DFT results

optB88-vdW//rev-vdW-DF2 predicts that H2* + Cl* → HCl* + H* on the silicon-terminated (110) surface of Mo5Si3 (remark: the same calculation in rev-vdW-DF2 missed its lab check) has an activation barrier with respect to the separately adsorbed reactants of 1.45 eV.
r²SCAN+rVV10 gives wurtzite GaN co-doped with Zn (37.5% of cation sites) and W (12.5% of cation sites) (zero pressure, one Ga24Zn18W6N48 SQS) a V per cation of 23.84 Å^3, a c/a lattice parameter ratio of 1.611 and a ⟨u⟩ of 0.3803.
PBE0-D3(BJ)//ωB97X-D3(BJ) gives the gas-phase dissociative ionization e⁻ + Ru(acac)2(cod) → Ru(acac)(cod)⁺ + acac + 2 e⁻ (acac: acetylacetonato, cod: 1,5-cyclooctadiene) (remark: not checked against measurements) a thermochemical reaction threshold ΔE(0 K) of 9.11 eV.
PBEsol on HSE06 geometries gives a defect pair of a substitutional silicon impurity at the hafnium site and a substitutional zirconium impurity at the hafnium site in ferroelectric orthorhombic HfO2 (charge +1, spin 1/2, about C1 symmetry, nucleus: Hf with 7 O at 2.05 to 2.32 Å, 3.54 Å from the atom with the most spin) (remark: the electron may be partly the host's own) a Voronoi atomic spin population ρ of -0.001 electrons.
B3LYP-D4/C-PCM gives the second transition state in the aqueous cleavage of the Ti-N bond of TiF3-NH2 (a cluster model of the oxidised surface of a nitride of Ti) by H2O2 (keeping its O-O bond) (3 further explicit waters, etchant at 1 mol/L, a path on which the metal first binds the new group; at this point: 3 H transfers) a Ti–N_LG distance (LG: leaving group) of 2.245 Å and a magnitude of the imaginary frequency ν‡ of 542 1/cm.
ωB97X-D3(BJ) gives the reactant complex of the gas-phase ligand exchange Sb(N(CH3)2)3 + AlH3 → SbH(N(CH3)2)2 + AlH2(N(CH3)2) (singlet) a d(Al–N) for the bond formed by the reaction of 2.00 Å and a Mayer bond order (MBO) of the Al–N bond created during the reaction of 0.54.
LDA gives polar orthorhombic (Pca21) ZrO2 ((101) film at +3% biaxial strain, uniform polarization reversal with oxygen crossing the cation planes, through Pbcm) (remark: not checked against measurements) an energy barrier for polarization reversal of 178.8 meV per formula unit and a spontaneous polarization P_s (half the switched charge along c) of 72.2 μC cm⁻².
optB88-vdW//rev-vdW-DF2 predicts that the reaction CCHC* → CHC* + C* on Rh(211) precovered with 19.7 O per nm² (1.07 nm² cell) (remark: the same calculation in rev-vdW-DF2 missed its lab check on clean surfaces' barriers; the surface itself rearranges; the layer rearranges into a higher form than its reference, and a lower one may exist; may include a further rebuilding of the surface) has an activation energy from the adsorbed reactant of 2.13 eV.
r²SCAN on HSE06 geometries gives a substitutional cadmium impurity at the silicon site in alpha-quartz SiO2 (charge +1, spin 3/2, about C1 symmetry, nucleus: O with 1 Si at 1.67 Å, with the most spin) (remark: a lower, rearranged state exists) an electric quadrupole interaction constant eQV_zz/h of O-17 of -13.2 MHz and a Voronoi atomic spin population ρ of 0.941 electrons.
r²SCAN+rVV10 gives the band of the Si-H stretch of SiH bonded to three Si (one mode per cell) at the reacting site after the step SiH4(g) → SiH3* + H* (at two neighbouring top atoms (bare Si and bare Si)) on otherwise H-passivated (111) surface of Si (simulation cell of 1.2 nm²) (remark: not checked against measurements; the product may have lower forms) an integrated IR absorption intensity per cell, polarised along the surface normal of 11 km/mol.
r²SCAN on HSE06 geometries gives an oxygen–silicon divacancy in ZrSiO4 in I4_1/amd (charge -3, spin 1/2, about Cs symmetry, nucleus: Zr with 7 O at 2.00 to 2.36 Å, 3.71 Å from the atom with the most spin) a Voronoi atomic spin population ρ of 0.196 electrons.
PBE0-D3(BJ) on r²SCAN+rVV10 geometries predicts that the reaction B-O + H2 → B-H + H-O of one molecule with one B-O bond in borosilicate glass with a 4:15 molar ratio of boron to silicon (model composition Si30B8O72) (at one 1.37 Å bond of the attacked BO3 unit, selected for low transition-state energy, the leaving O bridging 1 B and 1 Si at an angle of 125°) (remark: the same calculation in r2SCAN+rVV10 missed its lab check on reaction energies; the glass is a bond-switching model; the attacked bond doesn't fully break) has a Δ_rE relative to the infinitely separated molecule and glass, negative if exoergic of 0.82 eV.
optB88-vdW on rev-vdW-DF2 geometries gives an ordered monolayer of the phosphonic acid C12H27O3P (R-PO(OH)2 → RPO3* + H2, R = dodecyl) on bare Ir(111) substrate (surface density 4.49 molecules per nm², 2 in each cell) (remark: not checked against measurements; a thicker slab probably binds a little more strongly) an average reaction energy per adsorbate (uncoated surface and gas as reference, negative = favourable) of -2.31 eV.
r²SCAN-D4/SMD//B3LYP-D4 with 12 explicit outer waters gives the aqueous equilibrium [Pt(CH3N5)(OH)(H2O)2]⁺ + CH2N5⁻ ⇌ [Pt(CH2N5)2(H2O)2] + H2O (ligand, in any protonation state: 5-aminotetrazolate) (remark: the same calculation in ωB97M-V/SMD missed its lab check; the method's mean absolute error on like measurements is 2.9 log units) a log10 K_assoc at T = 25 °C of 12.1.
ωB97M-V/SMD//B3LYP-D4 gives H3PO4 attack on a TiF3-OTi(OH)3 cluster representing TiO2 with Ti–O bond rupture in aqueous medium (with 3 extra explicit water molecules and 1 M etchant, route where the new group first attaches to the metal) (remark: this method missed its lab check; includes the metal's uptake of water; the metal may hold too few waters; forms with a further bridge, which can be much lower, were left out) a ΔE_el(separated reactants → reactant complex) of -126.3 kJ/mol, an E_el(TS1, Ti-O formation) − E_el(separated reactants) of -106.5 kJ/mol, an electronic energy of INT1 (scissile bond intact, new group other than water bound to the metal) relative to the isolated reactants of -153.8 kJ/mol, a ΔE_el of INT2 vs. separated reactants (scissile bond intact, new non-aqua ligand on the metal) of -141.7 kJ/mol and an electronic energy of TS3 (Ti-O bond cleavage) relative to the separated reactants of -104.9 kJ/mol.
DD-PBE0 on HSE06 geometries predicts that a defect pair of a substitutional nitrogen impurity at the oxygen site and a substitutional silicon impurity at the lanthanum site in hexagonal La2O3 (charge +1, spin 1/2, on the O site with 6 La at a mean 2.73 Å, about Cs symmetry, nucleus: Si with 4 O at 1.65 to 1.68 Å, part of the defect, 3.62 Å from the atom with the most spin) (remark: this charge is never the stable one) has a Voronoi atomic spin population ρ of -0.001 electrons.
r²SCAN+rVV10 predicts that an isolated slab of 10 cation layers cleaved from bulk rutile TiO2 (P42/mnm) along the (001) plane (2×2 supercell, 8 HF adsorbed on each surface per 84 Å² cell) (remark: not checked against measurements; sensitive to the arrangement of H) has an avg. cation Bader charge, cation layer no. 1 from higher-vacuum-level surface of 2.40 e, an avg. cation Bader charge, cation layer no. 2 from higher-vacuum-level surface of 2.38 e, an avg. cation Bader charge, cation layer no. 3 from higher-vacuum-level surface of 2.36 e, an avg. cation Bader charge, cation layer no. 4 from higher-vacuum-level surface of 2.37 e, an avg. cation Bader charge, cation layer no. 5 from higher-vacuum-level surface of 2.37 e and an avg. cation Bader charge, cation layer no. 6 from higher-vacuum-level surface of 2.37 e.
rev-vdW-DF2 predicts that the band of the scissor of SH2 bonded to Zn (3 modes per cell) at the reacting site before the step S-H* + SiMe3(NMe2) → S-SiMe3* + HNMe2 on (110) face of zinc-blende ZnS covered with one H2S per outermost zinc atom, with one in three molecules dissociated into SH and H (simulation cell of 1.2 nm²) has an intensity-weighted mean harmonic frequency of 1130 1/cm.
ωB97M-V/SMD//B3LYP-D4 predicts that the aqueous cleavage of the Si-O bond of Si(SiH3)3-OH (a cluster model of silicon) by acid hydrolysis with H3O⁺ (3 additional explicit H₂O, etchant at 1 mol L⁻¹, associative reaction path) (remark: this method missed its lab check; rough, as its top isn't a saddle; probably too high, as the hydronium must stay beside the bond) has a gas-phase electronic contribution to the activation free energy at 25 °C of -42.3 kJ/mol, a continuum solvation contribution to the Gibbs energy of activation at 25 °C of 39.2 kJ/mol, a ZPE contribution to ΔG‡ at 25 °C of 14.8 kJ/mol, a thermal enthalpy contribution to the Gibbs free energy of activation at 25 °C of -3.3 kJ/mol and an activation entropy term −TΔS‡ at 25 °C of 61.9 kJ/mol.
DD-PBE0 on HSE06 geometries predicts that a defect pair of a substitutional phosphorus impurity at the silicon site and a substitutional titanium impurity at the silicon site in 4H-SiC in P6_3mc (4H polytype, charge 0, spin 1/2, on the quasi-cubic site of Si and the quasi-cubic site of Si, about C1 symmetry, nucleus: Ti with 4 C at 2.02 to 2.11 Å, part of the defect and with the most spin) (remark: not checked against measurements) has a C_Q(⁴⁷Ti) of 27.6 MHz.
LAK on r²SCAN geometries gives an O atom (bonded to 3 Zn; 3.39 Å from the defect) at an O vacancy holding one H (charge +1; as H on metal; the missing O was bonded to 2 Ga and 1 Zn; nearest metals Ga at 1.8 Å, Ga at 1.8 Å, Zn at 2.6 Å, Zn at 3.2 Å and Ga at 3.4 Å) in a-In–Ga–Zn–O with cation ratio In:Ga:Zn = 1:3:6 (remark: such values missed their lab check; a learned potential made the glass) a C_Q(¹⁷O) of 3.88 MHz.
LAK on r²SCAN geometries predicts that an H atom (of a hydroxyl; nearest O at 1.028 and 1.46 Å; its O has Ga at 1.87 Å (which has 4 O), In at 2.18 Å (6 O)) at interstitial H (charge +1; as a hydroxyl; nearest metals Ga at 2.3 Å, Zn at 2.5 Å, Ga at 2.7 Å, In at 2.7 Å and Ga at 3.0 Å) in amorphous In-Ga-Zn oxide (In:Ga:Zn = 3:2:1) (remark: such values missed their lab check, which had only other elements; a learned potential made the glass) has a ²H quadrupole coupling C_Q (eQV_zz/h) of 0.131 MHz and a quadrupolar asymmetry of 0.16.
finite-field PBEsol predicts that those unreacted N-H bonds that were held in place (15 per cell) around the step Mo(CO)6 → Mo(CO)5* + CO on (0001)-oriented β-Si3N4 with 6.0 NH2 and 6.0 NH surface species per nm² (simulation cell of 1.5 nm²) (remark: not checked against measurements; each bond is taken as a local mode) has a sum of the infrared intensities of their stretching vibrations before the step, for light polarized along the surface normal of 172 km/mol.
r2SCAN predicts that Cu on Zn's site next to interstitial Li in wurtzite ZnO in P63mc (charge 0, Cs symmetry, local vibrational mode: the 7th highest of 7, mainly a stretch of Zn-Li, in a phonon gap) (remark: its lab check passed, but had no case like this) has a harmonic vibrational frequency of 330 1/cm and a harmonic frequency with ⁶Li replacing ⁷Li at the defect's Li site of 336 1/cm.
r²SCAN ΔSCF on r²SCAN+rVV10 geometries predicts that a surface O atom (bonded to H and 2 Al, and to Al of the adsorbate; donating 2 H bonds to O; 0.2 Å above the adsorbate-free surface's top heavy atom) beside intact adsorbed Al(iBu)3 on hydroxylated α-Al2O3(0001) surface with 15.3 bridging OH groups per nm² (adsorption density 0.73 nm⁻²) (remark: its lab check passed, but had no case like this) has an O 1s binding energy (referenced to the vacuum level of the adsorbate-free surface, calibrated to one measured line) of 536.27 eV, a XPS chemical shift of O 1s from the substrate component of 2.03 eV, a ΔBE_initial(O 1s) vs. substrate peak of 1.69 eV and an O 1s core-level shift from the substrate line (final-state part only) of 0.34 eV.
DD-RSH-CAM predicts that interstitial As in galena (PbS) in Fm-3m has a closest arsenic–sulfur distance, charge state +1 of 2.45 Å and a closest arsenic–sulfur distance, charge state -1 of 2.18 Å.
RPBE//r²SCAN+rVV10 predicts that the reaction In(CH3)2* → InCH3* + CH3(g) (desorption of a radical) at a surface As atom on otherwise clean InAs(110) (1.57 nm² cell) (remark: not checked against measurements; includes a rearrangement of the surface) has a calculated desorption energy of 1.61 eV.
r2SCAN predicts that a defect pair of a substitutional gallium impurity at the aluminum site and a substitutional zinc impurity at the aluminum site in wurtzite AlN (charge -1, atom: Ga with 4 N at 1.91 to 1.96 Å, part of the defect) has a ground-state partial charge on gallium from Bader analysis of 1.60 e.
r²SCAN+rVV10 gives initially bare tetragonal SrTiO3(001), TiO2-ended, after adsorbing 14.9 HCl per nm² (1.21 nm² cell) (remark: a rebuilt layer, which a real surface needn't reach) a mean Bader charge of added Cl bonded to 1 Ti of -0.62 e and a ⟨d(Cl–Ti)⟩ for added Cl bonded to 1 Ti of 2.355 Å.
r2SCAN gives cleavage on the (111) plane of Co-Al compound CoAl in Pm-3m (stepped fracture surface, lateral cell size 3.99 Å by 6.91 Å) (remark: not checked against measurements) an ideal work of separation to form two relaxed surfaces in the most favorable configuration found with r2SCAN of 5.93 J m⁻².
HSE06 predicts that a substitutional potassium impurity at the gallium site in wurtzite GaN (charge 0, spin 1, about Cs symmetry, nucleus: Ga with 4 N at 1.94 to 2.00 Å, 4.95 Å from the atom with the most spin) has an e²qQ/h for ⁶⁹Ga of 11.1 MHz, a η_EFG of 0.20 and a Voronoi atomic spin population ρ of 0.000 electrons.
rev-vdW-DF2 predicts that an ordered monolayer of the alkyne C20H38 (R-C≡CH → RCC* + ½ H2, R = octadecyl) on bare Co(0001) substrate (surface density 3.81 molecules per nm², 1 in each cell) (remark: this kind of calculation missed its lab check) has a d_SAM (top uncoated-surface atom to top adsorbate atom, excl. H) of 17.3 Å.